Computed values

When a zinc–calcium defect pair (Zn_Al–Ca_Al) in w-aluminium nitride (charge 0, spin 1, about C1 symmetry, nucleus: Al with 4 N at 1.86 to 1.88 Å, 5.32 Å from the atom with the most spin) is calculated with r²SCAN on HSE06 geometries, the quadrupole coupling constant CQ(²⁷Al) is -3.48 MHz and the spin-up minus spin-down electron count in the atom's Voronoi cell is -0.003 electrons.